Formula  Space group  Case  Method  Remark  Result  observed
HfNbCrN3  C2/c  -  PBEsol  -  net magnetization 0.4 μ_B/atom  -
MoSi2 (molybdenum silicide)  Pnma, orthorhombic  -  HSE06  doubtful: it includes the strain energy of another functional's geometry  formation enthalpy -0.5 eV per atom  MoSi2 (I4/mmm): formation enthalpy -31.48 kcal/mol (298 K)
intermetallic Sr5CaCd4  P4/mmm, tetragonal  -  PET-OMat-S (machine-learned potential)  without LO-TO splitting  highest phonon wavenumber at q = 0 (without LO–TO splitting) 122 cm⁻¹  -
LaCrN2 (lanthanum chromium nitride)  P3_121, trigonal  -  MACE-MPA-0 (machine-learned potential)  -  shear modulus (VRH average) 52.79 GPa; isotropic Young's modulus in the Voigt–Reuss–Hill (VRH) scheme 140.8 GPa; single-crystal elastic constant C11 195.2 GPa; single-crystal elastic constant C12 114.5 GPa; single-crystal elastic constant C13 103.8 GPa; single-crystal elastic constant C33 235.6 GPa  -
TaNb2MoW12  Fmmm  at 8 GPa  r2SCAN  -  density of states within about 0.4 eV of the Fermi energy 0.395 states/eV per atom  -
Ba2F2MgSe2  P-4m2, tetragonal  -  r2SCAN  doubtful  direction-averaged hole mass m_h (harmonic mean) 1.213 m0  -
intermetallic Fe2Co3Cu3  P-4m2, tetragonal  +2% uniaxial strain along [110]  EAM (force field)  -  average volume per atom 12 Å3/atom  -
Ta4FeP (tantalum iron phosphide)  P4/mcc, tetragonal  +1.2% biaxial strain in the (001) plane  PBEsol+DMFT  -  computed E_gap 0.0 eV  -
TiS2Br2  C2/m  -  r2SCAN+D3(BJ)  -  average volume per atom 24 Å3/atom  -
Hf3TiO8  R-3m  at 15 GPa  r2SCAN  -  m_e* 2.44 m0  -
TaNb2MoS8 (tantalum niobium molybdenum sulfide)  P-6m2, hexagonal  -  r2SCAN+rVV10  -  density of states within about 0.4 eV of the Fermi energy 0.508 states/eV per atom  -
SnS (tin sulfide)  Fm-3m, cubic  on the lattice of GeS  r2SCAN  -  avg. NN distance r_NN 2.694 Å; average distance from the Sn site to its 6 nearest neighbors 2.694 Å  -
intermetallic MnRhNiIn  Pmmm, orthorhombic  -  LDA  -  density of states within about 0.2 eV of the Fermi energy 0.429 states/eV per atom; ⟨v_F⟩ 4.304 10⁵ m/s; spin polarization ratio near the Fermi energy -9.11 %; shear modulus (VRH average) 73.27 GPa; isotropic Young's modulus in the Voigt–Reuss–Hill (VRH) scheme 194.3 GPa; largest on-site spin moment 3.603 Bohr magnetons  -
Se6TeV2  C2/m, monoclinic  -  rev-vdW-DF2  -  average volume per atom 23 Å3/atom  -
Ag3AsSSe3  Cm  -  PBEsol  -  density ρ 5.852 g/cm^3; avg. NN distance r_NN 2.380 Å; lattice parameter a 8.796 Å; b-axis length 8.130 Å; lattice parameter c 6.864 Å; conventional-cell β 129.5 deg  -
Se2TaTe4Ti2  P3m1, trigonal  -  r2SCAN-L  doubtful: it includes the strain energy of another functional's geometry  formation enthalpy -0.7 eV per atom  -
intermetallic NbCo4Pt  F-43m, cubic  +3% biaxial strain in the (001) plane, other dimensions held  LDA  -  net magnetization 0.7 μ_B/atom  -
intermetallic MoNi7  P-6m2, hexagonal  -  optB86b-vdW  -  average volume per atom 11 Å3/atom  -
Mn7S2Te5  R3m, rhombohedral  -  MACE-MPA-0 (machine-learned potential)  -  lowest zone-center optical phonon frequency (negative if imaginary) 20.19 cm⁻¹  -
intermetallic LaZn4Ga2  Cmmm, orthorhombic  at 5 GPa  LDA  -  average volume per atom 16 Å3/atom  -
intermetallic MgScIr4  F-43m, cubic  -0.5% uniaxial strain along [111]  OFR2  -  density of states within about 0.2 eV of the Fermi energy 0.871 states/eV per atom  -
AlO2SY  P4mm, tetragonal  -1.2% biaxial strain in the (001) plane  WC  -  computed E_gap 3.3 eV  -
NpCo2Ge2 (neptunium cobalt germanide)  I4/mmm, tetragonal  -  PBEsol  doubtful  average volume per atom 15 Å3/atom  -
As4In5P  I-4, tetragonal  at 3 GPa  HSE06  -  computed E_gap 0.8 eV  -